Computed values

crystal & space group & system & method & electronic density of states near the Fermi level (within about 0.2 eV) [states/eV per atom] \\
\hline
AuCuSn8 & C222 & -3.6% biaxial strain in the (100) plane, other dimensions held & r²SCAN & 0.377 \\
Ni6SiSe2 & I4mm, #107 & - & GGA-PBEsol & 0.559 \\